Calculated properties

According to rev-vdW-DF2, orthorhombic digallium tritelluride (Fmm2, no. 42) has a D(E) averaged from about 0.2 eV below to about 0.2 eV above E_F of 0.473 states/eV per atom. According to DFT-LDA, trigonal hafnium tungsten selenide HfW2Se8 (P-3m1, no. 164) has an electron effective mass of 0.56 m_0. At the r²SCAN+D3(BJ) level, cubic monosilane (I-43m, no. 217) (external pressure of 1 GPa) shows a hole eff. mass (directional harmonic avg.) of 1.075 m_0. According to DFT (PBEsol), MnNbO3 (R-3c) (spins ferromagnetic) has a total magnetic moment per atom of 0.82 Bohr magnetons per atom.